Simulation summary

According to DFT (PBEsol), CuMg2N2 (C2/m) has a volume of 12.4 Å³/atom.
At the PBEsol+SOC level, FeNaO6Br (P312) shows a magnetic moment of 0.22 μB/atom.
At the MACE-MPA-0 (machine-learned potential) level, Sc2GeS (P63/mmc) shows a shear modulus (Hill average) of 36.99 GPa, a Young's modulus (Hill average) of 94.12 GPa, an elastic constant C11 of 91.57 GPa, an elastic constant C12 of 41.36 GPa, an elastic constant C13 of 57.07 GPa and an elastic constant C33 of 155.6 GPa.
According to DFT (PBEsol), MoCs2O2S2 (C2/c) (-1.2% equibiaxial strain in (001)) has a calculated band gap of 2.27 eV.
At the PET-MAD-S 1.6 (machine-learned potential) level, ordered Cs0.4Na0.6H (C2/m) shows a formation energy of -0.22 eV/atom.
According to r²SCAN+D3(BJ), WNbSSe3 (P3m1) (-1.6% equibiaxial strain in (0001)) has a lattice constant a of 3.294 Å, a lattice constant c of 12.82 Å, a density of 7.526 g/cm³, a mean distance to the nearest neighbour of 2.508 Å, a shortest distance from Nb to its first shell of neighbours of 2.446 Å and a longest distance from Nb to its first shell of neighbours of 2.577 Å.
At the DFT (PBEsol) level, RhSrP (P-6m2) shows a bulk modulus of 93 GPa.
At the DFT (PBEsol) level, LaCN2I (P21/m) shows a mean electronic relative permittivity of 6.139 and a long-wavelength refractive index (mean over directions) of 2.478.